Calculated properties

PBE run on SnSb2Te4 (R-3m, rhombohedral), 2D sheet, 2-layer stack finished: E_vac − E_CBM = 4.32 eV
PBEsol run on InGaN2 (R3m), (11-20) surface, 6.7 Å film finished: E_vac − E_CBM = 4.56 eV
r2SCAN+rVV10 run on ScInO3 (R-3), (0001) surface, 9.5 Å film finished: E_vac − E_CBM = 3.11 eV
PBE run on hafnium vanadium silicide (HfVSi4) (Amm2, orthorhombic), (010) face, slab thickness = 7.1 Å finished: E_vac − E_CBM = 4.55 eV
LDA run on AlGa2B3N6 (Cm, monoclinic), (010) face, slab thickness = 4.3 Å finished: E_vac − E_CBM = 4.64 eV
PBE+D3 run on zinc telluride (F-43m, cubic), (110) face, slab thickness = 17.5 Å finished: E_vac − E_CBM = 3.59 eV [observed: ZnTe (cubic, F-43m): electron affinity = 3.5 eV]
LDA run on MoPBr (P6_3mc, hexagonal), 2D sheet, layer count 1 (remark: doubtful) finished: E_vac − E_CBM = 3.47 eV
r2SCAN+D3(BJ)-ATM run on ScSbTe3 (P2/m, monoclinic), 2D sheet, 3-layer stack finished: E_vac − E_CBM = 4.85 eV